unsupported (10-10) nanosheet of 6 cation layers taken from the wurtzite polymorph of AlN (P6_3mc), at +2% biaxial strain, bare | r²SCAN+rVV10 (remark: not checked against measurements) | mean bond length of N bound to 3 cations (at the surface) 1.80 Å | mean Bader charge of N bound to 3 cations (at the surface) -2.35 e | mean bond length of N bound to 4 cations (at the surface) 1.87 Å | mean Bader charge of N bound to 4 cations (at the surface) -2.42 e
aqueous conversion of [Cd(H3SiO4)(H2O)5]⁺ (octahedral, singlet, ligand bound by 1 O, protonated at O ×3) to [Cd(H3SiO4)(H2O)4]⁺ (trigonal bipyramidal, singlet, ligand bound by 1 O, protonated at O ×3), balanced by liquid water; ligand, in any protonation state: silicate | PBE0-D3(BJ)/SMD//B3LYP-D4 with no outer waters (remark: not checked against measurements) | standard Gibbs energy change at 25 °C 4.7 kJ/mol
amorphous InGaZnO4 surface with OH at an areal density of 6.9 nm⁻², surface Ga atom (bonded to 4 O, and to Cl of the adsorbate; 1.0 Å below the adsorbate-free surface's top heavy atom) beside the adsorbed product of the step O-H* + TiCl4 → O-TiCl3* + HCl, coverage 0.86 per nm² | HSE06 ΔSCF on r²SCAN+rVV10 geometries (remark: its lab check passed, but had no case like this; one small patch, and a learned potential made the glass; the surface is metastable, as it has a lower form; the product may have lower forms) | core-level Ga 2p3/2 binding-energy shift (relative to the substrate's own line) 0.62 eV
aqueous cleavage of the Si-F bond of Si(OSiH3)2(OH)-F (a cluster model of fluorinated SiO2) by OH⁻, 3 further explicit waters, etchant at 1 mol/L, an alternative to the lowest path found, associative path | ωB97M-V/SMD//B3LYP-D4 (remark: this method missed its lab check) | Gibbs energy barrier at 25 °C (largest rise from the reactants or any minimum reached first) 66.1 kJ/mol
gas-phase reaction [Be(OiPr)2]2 → 2 Be(OiPr)2 | a collision-limit estimate on r²SCAN-D4//PBE0-D3(BJ) (remark: not checked against measurements) | log10 of an upper bound on the high-pressure rate constant in s⁻¹ (200 °C) -5.0 | log10 of an upper bound on the high-pressure rate constant in s⁻¹ (300 °C) -0.3 | log10 of an upper bound on the high-pressure rate constant in s⁻¹ (400 °C) 3.0
HfZrO4 (space group Pc), vacancy of O next to a vacancy of Zr, an ordered alloy, in its lowest form at each charge | hybrid DFT (HSE06) (remark: the supercell may bias an open shell's anisotropy; not checked against measurements) | transition level above the valence band top at a hydrostatic volume change of -1.5% (-3/-4) 5.432 eV | transition level above the valence band top at a hydrostatic volume change of +1.5% (-3/-4) 5.342 eV | transition level above the valence band top at -2% biaxial strain in the (001) plane (-3/-4) 5.477 eV | transition level above the valence band top at +2% biaxial strain in the (001) plane (-3/-4) 5.258 eV | transition level above the valence band top at -1% strain under uniaxial stress along [100] (-3/-4) 5.384 eV | transition level above the valence band top at +1% strain under uniaxial stress along [100] (-3/-4) 5.389 eV
gas-phase dissociative ionization e⁻ + LaMeCl2 → LaCl2⁺ + CH3 + 2 e⁻ | r²SCAN-D4//ωB97X-D3(BJ) (remark: not checked against measurements) | thermochemical threshold energy at 0 K 8.50 eV
low quartz (O2Si), interstitial Cu, charge +2, spin 1/2, about C1 symmetry, nucleus: Cu with 4 O at 1.89 to 2.26 Å, part of the defect and with the most spin | DD-PBE0 on HSE06 geometries (remark: transition-metal guests' couplings missed their lab check; the orbital term is left out, and may be large) | axial ⁶³Cu hyperfine coupling b (A∥ = a + 2b) 324 MHz
SiMe3(OH) adsorbed on fluorinated monoclinic HfO2(-111), with 18.3 F per nm², coverage 0.76 per nm², intact | rev-vdW-DF2//r²SCAN+rVV10 (remark: not checked against measurements; the surface is metastable, as it has a lower form; a bond of the surface opens) | adsorption energy (negative if bound) -1.30 eV
polar tetragonal (P4mm) PbTiO3(001) slab between the (001) faces of two short-circuited platinum electrodes, 17 cation planes thick, ending in PbO, fcc Pt strained to fit the film, abrupt single-domain model, with Ca in place of all the outermost cations at its top interface | PBEsol on r²SCAN+rVV10 geometries (remark: not checked against measurements; carriers spilled into the film in r2SCAN+rVV10, so barriers and fields reflect a pinned band edge, not the interface) | difference between the polarities in the two interfaces' mean electron barrier (polarized up minus down) -0.79 eV
amorphous oxide of In and Ga in the atomic ratio 3:1, In atom (neighbours O at 2.13, 2.15, 2.16, 2.16, 2.17 and 2.60 Å; nearest metal Ga at 2.97 Å; 4.24 Å from the defect) at an O vacancy (charge +1; the missing O was bonded to 2 In and 1 Ga; nearest metals Ga at 1.8 Å, In at 2.1 Å, In at 2.7 Å, In at 2.9 Å and In at 3.7 Å) | LAK on r²SCAN geometries (remark: a learned potential made the glass; this form is never the stable one in HSE06) | net s spin on the atom (in its PAW sphere) 0.002 electrons | net p spin on the atom (in its PAW sphere) 0.000 electrons | net d spin on the atom (in its PAW sphere) 0.001 electrons
NV (space group P-6m2, no. 187), Cu dopant on a N site, rich limits set by the pure elements or spontaneous vacancies, ignoring other compounds | RPBE on r²SCAN geometries (remark: not checked against measurements) | solution energy (V-rich, Cu from bulk Cu) 5.94 eV | solution energy (N-rich, Cu from bulk Cu) 7.88 eV
the gas-phase dissociation MoF5(SH) → MoF4(SH) + F | B2GP-PLYP-D3(BJ)//ωB97X-D3(BJ) (remark: not checked against measurements) | bond dissociation energy at 0 K 3.14 eV
the gas-phase reaction Ge(MeCp)2 → Ge(MeCp) + MeCp | a collision-limit estimate on ωB97M-V//PBE0-D3(BJ) (remark: not checked against measurements) | log10 of an upper bound on the high-pressure rate constant in s⁻¹ (200 °C) -8.5 | log10 of an upper bound on the high-pressure rate constant in s⁻¹ (300 °C) -3.4 | log10 of an upper bound on the high-pressure rate constant in s⁻¹ (400 °C) 0.1
gas-phase dissociative electron attachment e⁻ + Mo(CO)2(CNMe) → Mo(CO)2 + CNMe⁻ (as loosely held pieces), CNMe: methyl isocyanide | ωB97M-V//ωB97X-D3(BJ) (remark: not checked against measurements; a ground state's spin is unsure) | thermochemical threshold energy at 0 K 2.53 eV
P21/c ZrO2 with 6.25% of the cations replaced by Ce, clamped to the polar phase's (001) plane at +2% biaxial strain, in its own lowest orientation, one quasi-random Zr30Ce2O64 cell | r²SCAN+rVV10 | density 5.861 g/cm³ | effective polar phonon frequency 341 cm-1
amorphous Si3N4 with 4.3 NH2 and 4.3 NH per nm², RuO4 adsorbed on a full inhibitor layer of CF3COOH (bound by CF3COOH + NH2* → C2O2F3* + NH3; 3.4 per nm²), less one molecule per cell,, 1.16 nm² cell, gas at 10 Pa | transition-state theory on optB88-vdW//r²SCAN+rVV10 (remark: not checked against measurements; one patch of a glass that a learned potential made; the slab has a lower form; with estimated vibrations) | log10 of the equilibrium fractional coverage by the intact molecule, ignoring reactions (250 °C) -6.0
single Ag atom on freestanding monolayer 1H-WSe2 with one W and its six coordinating Se atoms removed | rev-vdW-DF2 on r²SCAN+rVV10 geometries (remark: the same calculation in r2SCAN+rVV10 missed its lab check; the empty opening is metastable) | binding energy (at its deepest site, against the free atom, positive if bound) 3.94 eV | energy relative to an adatom on the pristine sheet (at its deepest site) -3.36 eV
bare monoclinic ZrO2(-111), ordered monolayer of the thiol C4H10S (R-SH → RS* + H*, R = butyl, H* on a surface anion) | BEEF-vdW on rev-vdW-DF2 geometries (remark: this kind of calculation missed its lab check; at one density or more, protons moved, so the layer isn't quite the equation's product) | packing density with the lowest energy per molecule (out of 2.25 and 4.51) 2.25 molecules/nm²
Ta_Si in NiSi2(111) (Si termination, depth 3.0 Å) | r²SCAN+rVV10 on rescaled rev-vdW-DF2 geometries (remark: the same calculation in rev-vdW-DF2 missed its lab check on pure metals) | substitution energy (Ta taken from solid Ta, Si returned to solid Si) 0.76 eV | segregation energy (from the like site 4.6 Å deep, negative if this site is favored) -0.25 eV
gaseous Co(SiH3)(CO)2 | PBE0-D3(BJ)//ωB97X-D3(BJ) (remark: a ground state's spin is unsure) | energy of the singlet relative to the triplet 27.7 kJ/mol
an isolated pair of neutral Sc and Rh atoms, lowest electronic state found, classical scattering by the repulsive part of the potential, Rh striking Sc at rest, by laboratory energy | scalar-relativistic r²SCAN (remark: not checked against measurements) | nuclear stopping cross section (at 329 eV) 508 eV Å² | nuclear stopping cross section (at 987 eV) 990 eV Å² | nuclear stopping cross section (at 3289 eV) 1870 eV Å² | nuclear stopping cross section (at 9867 eV) 2830 eV Å²
the gas-phase dissociative ionization e⁻ + Mo(tBu)F5 → MoF5⁺ + tBu + 2 e⁻ | ωB97M-V//ωB97X-D3(BJ) (remark: not checked against measurements) | thermochemical threshold energy at 0 K 11.11 eV
Rh (space group Fm-3m, no. 225), vacancy-trapped hydrogen, H next to 3 Rh, including the vacancy's formation, H taken from H2 gas | r²SCAN+rVV10 on rescaled r²SCAN geometries (remark: not checked against measurements) | solution energy (without zero-point energy) 1.73 eV | solution energy (with zero-point energy from r2SCAN) 1.76 eV